Computed values

| compound | symmetry | theory | result |
|---|---|---|---|
| orthorhombic Rb4Np3PuO12 | Fmmm | r2SCAN | electron mass (along a) 2.4 m_e; electron mass (along c) 9.7 m_e; electron mass (along b) 11 m_e |
| orthorhombic sodium tetrabromoaluminate | Pnma | r²SCAN+rVV10 | electron mass (along b) 0.33 m_e; electron mass (along a) 0.38 m_e; electron mass (along c) 0.40 m_e |
| monoclinic PbGe2Br6 | C2/m | r²SCAN+rVV10 | electron mass (along b) 0.29 m_e; electron mass (at 23° from [101]) 0.36 m_e; electron mass (at 17° from [10−1]) 2.4 m_e |
| T′-La438 | - | r²SCAN+U | electron mass (in the ab plane) 2.4 m_e; electron mass (along c) 15 m_e |